Calculations on alpha-quartz BeF2 (No. 152) with PBE+D3 (remark: doubtful: it includes the strain energy of another functional's geometry) yield an energy of formation of -3.24 eV per atom. Experiment gives BeF2 (P3121) a formation enthalpy of -1026.8 kJ/mol (quartz type, 298 K). With revPBE, we obtain for In3P2As (No. 156) a calculated gap between filled and empty levels of 0.073 eV.